First-principles data

Formula  Symmetry  System  Functional  Remark  Result
Ca4FeNi2C5  C2/m, No. 12  -1.5% biaxial strain in the (001) plane  MACE-MPA-0 (machine-learned potential)  not the ground state  energy relative to the unstrained cell 2.152 meV/atom; mean in-plane stress, positive in tension -1.515 GPa
Ti3MoB4  R-3m, No. 166  -  PET-OMat-S (machine-learned potential)  -  energy of formation -0.4 eV per atom
Rb2Se5  C2/m, No. 12  -  WC  -  lowest optical phonon at the zone centre (negative if imaginary) 49.21 cm⁻¹
ScMnO3  P2_1/c, No. 14  -  PBEsol+DMFT  not the ground state  largest lasting moment of a d shell in the paramagnet 3.878 μB; largest instantaneous moment of a d shell 3.967 μB
C2F4  P2_1/c, No. 14  at 2 GPa  HSE06+BSE  -  binding energy of the lowest direct exciton 4.066 eV; energy of the lowest bright exciton 4.493 eV; refractive index at 589 nm with excitons 1.557
Zr4Al  I4/mmm, No. 139  -  r²SCAN  -  energy of formation -0.2 eV per atom
Ti4NbCo5  P4/mmm  -  rMS-RPBEl  -  computed band gap 0.0 eV
Ir5Ag  P4/mmm, No. 123  -  r²SCAN  -  density of states within about 0.2 eV of the Fermi level 0.860 states/eV per atom; shear modulus (Hill average) 145.6 GPa; Young's modulus (Hill average) 373.0 GPa; elastic constant C11 573.5 GPa; elastic constant C12 148.5 GPa; elastic constant C13 189.6 GPa
Ba2HfO4  I4/mmm, No. 139  +1% biaxial strain in the (110) plane  GGA-PBEsol  -  energy relative to the unstrained cell 2.016 meV/atom; mean in-plane stress, positive in tension 2.151 GPa
In3Ga4P4As3  R3m, No. 160  -1.5% biaxial strain in the (0001) plane  GGA-PBEsol  -  volume 23 Å³ per atom
SnSeO  P3_1, No. 144  -  r²SCAN  -  elastic Debye temperature 172.5 K
BaCaAl4Se4Te4  C222  -0.75% uniaxial strain along [010]  HSEsol  -  computed band gap 2.8 eV